First-principles data

compound & symmetry & theory & result \\
\hline
Zn$_3$SrSb$_3$ & P6$_3$/m & r2SCAN+rVV10 & mean Bader basin volume (Sr) 20.2 Å³; mean Bader basin volume (Zn) 18.7 Å³; mean Bader basin volume (Sb) 38.5 Å³ \\
Pa$_2$O$_4$F & R-3m & r2SCAN meta-GGA & mean Bader basin volume (Pa) 15.8 Å³; mean Bader basin volume (O) 12.9 Å³; mean Bader basin volume (F) 15.3 Å³ \\
SnCuTi$_2$ & P4/mmm & r2SCAN meta-GGA & mean Bader basin volume (Ti) 12.4 Å³; mean Bader basin volume (Cu) 17.6 Å³; mean Bader basin volume (Sn) 24.2 Å³ \\
RbSeO$_2$F & P2$_1$/m & r2SCAN meta-GGA & mean Bader basin volume (Rb) 26.8 Å³; mean Bader basin volume (Se) 16.3 Å³; mean Bader basin volume (O) 18.9 Å³; mean Bader basin volume (F) 17.2 Å³ \\
BaLa$_2$Te$_5$O$_{14}$ & C2/c & r2SCAN meta-GGA & mean Bader basin volume (Ba) 23.8 Å³; mean Bader basin volume (La) 18.2 Å³; mean Bader basin volume (Te) 19.6 Å³; mean Bader basin volume (O) 14.9 Å³ \\
RhLa$_4$Si$_3$ & Pmm2 & r2SCAN meta-GGA & mean Bader basin volume (La) 25.0 Å³; mean Bader basin volume (Rh) 26.7 Å³; mean Bader basin volume (Si) 25.9 Å³ \\
GaCa$_3$As$_3$ & Pnma & r2SCAN meta-GGA & mean Bader basin volume (Ca) 14.5 Å³; mean Bader basin volume (Ga) 16.8 Å³; mean Bader basin volume (As) 37.2 Å³ \\
AlBa$_2$SbS$_5$ & Pnma & r2SCAN+rVV10 & mean Bader basin volume (Ba) 26.9 Å³; mean Bader basin volume (Al) 4.8 Å³; mean Bader basin volume (Sb) 23.0 Å³; mean Bader basin volume (S) 32.1 Å³ \\
RhVO4 & Cmcm & r2SCAN meta-GGA & mean Bader basin volume (Rh) 11.6 Å³; mean Bader basin volume (V) 7.9 Å³; mean Bader basin volume (O) 13.2 Å³ \\
Pd$_4$MgLa & F-43m & r2SCAN meta-GGA & mean Bader basin volume (La) 20.8 Å³; mean Bader basin volume (Mg) 7.9 Å³; mean Bader basin volume (Pd) 20.7 Å³ \\
Sc$_2$SbTe & R-3m & r2SCAN+rVV10 & mean Bader basin volume (Sc) 12.3 Å³; mean Bader basin volume (Sb) 37.9 Å³; mean Bader basin volume (Te) 38.3 Å³ \\
Hg$_2$TcZr$_3$ & P4/mmm & r2SCAN meta-GGA & mean Bader basin volume (Zr) 15.5 Å³; mean Bader basin volume (Tc) 23.0 Å³; mean Bader basin volume (Hg) 26.2 Å³ \\
CaPtIrO6 & P-31c & r2SCAN meta-GGA & mean Bader basin volume (Ca) 12.3 Å³; mean Bader basin volume (Pt) 12.5 Å³; mean Bader basin volume (Ir) 11.0 Å³; mean Bader basin volume (O) 13.4 Å³ \\
KTl2PuF6 & P-1 & r2SCAN+U & mean Bader basin volume (K) 19.2 Å³; mean Bader basin volume (Tl) 32.1 Å³; mean Bader basin volume (Pu) 19.0 Å³; mean Bader basin volume (F) 17.2 Å³ \\
Ru$_2$LaSi$_2$ & I4/mmm & r2SCAN meta-GGA & mean Bader basin volume (La) 20.5 Å³; mean Bader basin volume (Ru) 19.4 Å³; mean Bader basin volume (Si) 15.0 Å³ \\
Cs$_2$PoF$_6$ & P-3m1 & r2SCAN meta-GGA & mean Bader basin volume (Cs) 34.5 Å³; mean Bader basin volume (Po) 15.0 Å³; mean Bader basin volume (F) 17.0 Å³ \\